Task: estimate the DFT (PBEsol) result for ordered Ta0.2Nb0.8C (space group #187) (same cell size and shape as TaNb4N5).
Answer: DOS near EF (about ±0.2 eV) 0.734 states/eV per atom

Q: What does PET-MAD-S 1.6+D3(BJ) (machine-learned potential) give for CdZn3S3Se (space group #156)?
A: The heat of formation is -0.9 eV per atom.

Q: What does DFT (PBEsol) give for a 2D sheet of gallium monophosphide (GaP)?
A: The ionization energy is 5.4 eV.

Q: What does PET-OMat-S (machine-learned potential) give for zinc-blende aluminum monophosphide (+3% (111) biaxial strain, out-of-plane dimension fixed)?
A: The E_strain is 22.69 meV atom⁻¹ and the mean in-plane stress σ∥ (positive = tensile) is 5.425 GPa.

Q: What does DFT (PBE) give for ordered CdSe0.5Te0.5 (space group #187)?
A: The unit cell dimension a is 4.196 angstrom, the lattice parameter c is 6.913 angstrom, the crystal density is 6.797 g/cm³, the ⟨dNN⟩ is 2.951 angstrom, the shortest Te–X distance (X in the first shell) is 3.028 angstrom and the d_max from Te to its first coordination shell is 3.028 angstrom.

Task: estimate the DFT (PBEsol) result for ZrAl3-type Pd3Tl.
Answer: average volume per atom 16 A^3/atom

Task: estimate the WC result for Mo2CoS4 (space group C2/m) (+1.5% biaxial strain in the (001) plane).
Answer: DOS near EF (about ±0.2 eV) 0.534 states/eV per atom

Task: estimate the GFN1-xTB (tight binding) result for InGaN2 (space group Cm) (-1% uniaxial strain along [010]).
Answer: average volume per atom 15 A^3/atom

Q: What does HSE06 hybrid DFT give for ordered Ba0.5Sr0.5F2 (space group #123) ((100) biaxial strain, ε = +1%)?
A: The calculated smallest direct gap is 8.536 eV.

Q: What does SevenNet-l3i5 (machine-learned potential) give for Bi2CSe (space group #8) (remark: doubtful: this method may have relaxed the cell to another structure than the given one)?
A: The Hill shear modulus is 43.27 GPa, the Young's modulus (Voigt–Reuss–Hill average) is 115.0 GPa, the Poisson's ratio from the Hill-averaged bulk and shear moduli is 0.329, the longitudinal sound velocity vl (polycrystalline) is 4.228 km s⁻¹, the transverse wave speed cT in a polycrystalline solid is 2.133 km s⁻¹ and the θD from the mean sound velocity is 253.3 K.

Q: What does DFT (PBE) give for CaLaAlO4 (space group I4mm) (+3% biaxial strain in the (110) plane)?
A: The E_strain is 18.62 meV atom⁻¹ and the mean in-plane stress σ∥ (positive = tensile) is 7.827 GPa.

Measurements on InAs (F-43m) find a bulk modulus of 57.94 GPa.
Q: What does CHGNet 0.3.0 (machine-learned potential) give for wurtzite indium monoarsenide (space group #186)?
A: The B0 is 33 GPa.